At the r2SCAN-D4//ωB97X-D3(BJ) level, the gas-phase dissociative ionization e⁻ + GaBr3(OMe2) → GaBr2(OMe2)⁺ + Br + 2 e⁻ (remark: not checked against measurements) shows a thermochemical onset at 0 K of 10.30 eV. According to DFT-HSE06, a substitutional Cd atom in Si (charge +1, spin 3/2, about Td symmetry, nucleus: Si with 4 Si at 2.33 to 2.36 Å, 3.89 Å from the atom with the most spin, mean of 12 alike) (remark: the isotropic part lacks core polarization) has a weakest principal silicon-29 hyperfine coupling of -1.38 MHz, a ²⁹Si principal hyperfine coupling constant (intermediate in magnitude) of 2.24 MHz and a silicon-29 hyperfine interaction along the principal axis of strongest coupling of 2.28 MHz.